DFT results

Compound  Symmetry  Case  Functional  Remark  Result
4H-SiC  -  interstitial Ar atom (Arᵢ)  r²SCAN  -  closest argon–carbon distance, charge state +2 1.75 Å; closest argon–carbon distance, charge state +1 2.02 Å; closest argon–silicon distance, charge state 0 2.00 Å
magnesium at the Σ5 (210)[001] symmetric tilt grain boundary in fcc rhodium  -  one impurity atom per 0.81 nm²  r²SCAN  this method missed its lab check  solute segregation energy to the lowest-energy site from a substitutional site in bulk Rh (negative if bound) -0.43 eV
GaN  -  interstitial F atom (Fᵢ), charge +1, atom: F with 1 N at 1.52 Å and 1 Ga at 1.92 Å, part of the defect  r2SCAN ΔSCF  such values missed their lab check, which had only other elements  ΔE_B(F 1s) relative to F_N (q = +2) -0.23 eV; initial-state term of ΔE_B(F 1s) (reference: F on the N site, defect charge +2) 0.04 eV; final-state relaxation contribution to the F 1s BE shift (reference: F on the N sublattice at charge +2) -0.27 eV
porous organosilicate glass (SiCOH) with two methyl groups to three Si (modelled as Si27C18O45H54)  -  one CH4 molecule, at one cell's bottleneck, centred 2.79 Å from the nearest atom of the undisturbed glass, closest contact H to H 2.40 Å  r2SCAN on r2SCAN+rVV10 geometries  not checked against measurements; the glass is a bond-switching model; what the saddle joins is unconfirmed; one of the path's saddles is unconfirmed, so the barrier may be too low; a lower path may be missing; the top is approximate, as no saddle converged  permeation energy barrier ΔE_perm (top of the easiest pathway through the glass, with the free gas as zero) 0.06 eV; E_a for diffusion (highest transition state on the easiest route through the glass vs. the most stable site) 0.15 eV
clean Cu(111) surface  -  surface Cu atom (bonded to 9 Cu, and to 2 F of the adsorbate; 0.1 Å above the adsorbate-free surface's top heavy atom) beside reacted BrF3 (split into Br (on Cu) and 3 × F (on Cu)), at a coverage of 1.14/nm²  r2SCAN on r2SCAN+rVV10 geometries  other products may be lower  initial-state Bader charge of Cu (no core hole) 0.33 e; final-state partial charge on Cu from Bader analysis, including the charge of the core hole 0.83 e
*RuCl₂(CO)₃ + *B → *RuCl(CO)₃ + *BCl on Ru(0001)  -  -  harmonic transition-state theory on rev-vdW-DF2  this method missed its lab check on barriers  log10 of the forward rate coefficient in s⁻¹ per surface site at 200 °C, for unit coverages of the reactants 4.7; log10 of the forward rate coefficient in s⁻¹ per surface site at 300 °C, for unit coverages of the reactants 6.0; log10 of the forward rate coefficient in s⁻¹ per surface site at 400 °C, for unit coverages of the reactants 6.8; log₁₀(k_−1/s⁻¹), reverse step, per site with θ = 1 for each reacting adsorbate, T = 300 °C 1.9
gaseous Ta(NtBu)Br⁻  -  doublet, anion of: bromo(tert-butylimido)tantalum  ωB97X-D3(BJ)  -  distance between Ta and N 1.788 Å; distance between Ta and Br 2.587 Å; angle Br-Ta-N 179 deg
non-crystalline In–Ga–Zn oxide with [In]:[Ga]:[Zn] = 1:1:4  -  In atom (with a share of the trapped electrons; neighbours O at 2.17, 2.17 and 2.43 Å; nearest metal Zn at 2.70 Å; 1.08 Å from the defect) at an O vacancy (charge 0; the missing O was bonded to 1 In, 1 Ga and 1 Zn; nearest metals In at 1.1 Å, Zn at 1.8 Å, Ga at 2.9 Å, Zn at 3.1 Å and Zn at 3.3 Å)  HSE06 ΔSCF on r2SCAN geometries  not checked against measurements; a learned potential made the glass  XPS chemical shift ΔE_b of the In 3d level relative to its mean in the defect-free film 0.21 eV
ZnInGaO4  R3m  Cr on In's site, ordered model, neutral, 3 unpaired electrons, 1e20 defects/cm³  PBEsol (partly with r2SCAN force constants) + T-matrix and Boltzmann transport  the same calculation in r2SCAN missed its lab check; leaves out scattering by the defect's spin or reorientation; the real, disordered material conducts heat much less well  κ_L (⊥ c, 300 K) 23.7 W/m·K; lattice thermal conductivity along the c axis at 300 K 17.8 W/m·K
a free-standing (101) film of 5 cation layers cut from tetragonal (P42/nmc) HfO2  -  indexed on a 3.6 × 3.6 × 5.2 Å cell, with 1 × (3 O replaced by 2 N) on each face per 45 Å² cell  r2SCAN+rVV10  not checked against measurements; it may have no barrier to the lower form; only metastable  cation interlayer relaxation Δd_1,2 vs. bulk (counted from the surface inward, top and bottom averaged) -2.6 %; cation interlayer relaxation Δd_2,3 vs. bulk (counted from the surface inward, top and bottom averaged) 1.4 %
one Se atom on free-standing monolayer h-BN with a divacancy  -  at the top of the permeation barrier  HSE06-D3(BJ) on r2SCAN+rVV10 geometries  bonds of the sheet break open  calculated electronic bandgap at the Gamma point (periodic sheet, 70 atoms) 3.64 eV
Zr₄Al₃  #191  Zr self-interstitial (Zrᵢ)  r2SCAN + transition-state theory with r2SCAN vibrations  this method missed its lab check on diffusion in compounds; its lowest form is Zr on Al's site plus Al interstitial; a lower path may exist  lg D of the defect itself, ⊥ c, 300 °C, D in cm² s⁻¹ -7.3
amorphous In-Ga oxide (In:Ga = 3:1)  -  In atom (bonded to 5 O; 3.08 Å from the defect) at interstitial H (charge -1; as H on metal; nearest metals In at 1.8 Å, In at 2.2 Å, In at 2.5 Å, In at 3.0 Å and In at 3.1 Å)  r²SCAN  such values missed their lab check, which had only other elements; a learned potential made the glass; usually not the lowest form at this charge  C_Q(¹¹⁵In) 206 MHz; asymmetry parameter of the nuclear quadrupole interaction 0.71
amorphous indium-zinc oxide (1:2 In:Zn)  -  In atom (bonded to 5 O; to 6 O without the defect; 2.93 Å from the defect) at an O vacancy (charge 0; the missing O was bonded to 4 In; nearest metals In at 1.7 Å, In at 1.8 Å, In at 2.5 Å, Zn at 2.9 Å and In at 2.9 Å)  r²SCAN  not checked against measurements; a learned potential made the glass; includes a lasting rearrangement of the glass; with the core hole its sign may differ  initial-state In 1s core-level binding energy shift relative to the In average in the defect-free film -0.03 eV; initial-state ΔBE(In 1s) vs. the same atom without the defect -0.19 eV
F_i in a-Ga-Zn-O (Ga:Zn = 1:5)  -  site of a threefold-coordinated fluoride anion at charge -1, F–Zn distances of 1.95, 2.02 and 2.21 Å, Fermi energy at the conduction band edge, with respect to ½F₂  HISS  a learned potential made the glass; not checked against measurements; one site in one model  formation energy at charge -1 -4.53 eV
(101) surface of α-cristobalite SiO₂ with a single-silanol density of 4.9 nm⁻²  -  O atom (in C8H8O2Ru; bonded to C; accepting an H bond from O; one of 2 alike) of the adsorbed product of the step Ru(chd)(CO)3 → Ru(chd)(CO)2* + CO (chd = 1,3-cyclohexadiene), at a coverage of 0.61/nm²  PBEsol ΔSCF on r2SCAN+rVV10 geometries  not checked against measurements; the product may have lower forms  core-level O 1s binding-energy shift (relative to O bonded to C in gaseous Ru(chd)(CO)3) -0.95 eV